Simulation summary

* orthorhombic Ir2Nb3Zr3 (No. 25), shear strain of +2.25% between the [100] and [001] directions: CHGNet 0.3.0 (machine-learned potential) energy relative to the unstrained cell 0.992 meV/atom, shear stress 0.761 GPa
* rhombohedral Fe3Ni5 (No. 166), P = 2.5 GPa: r2SCAN volume 10.9 Å³/atom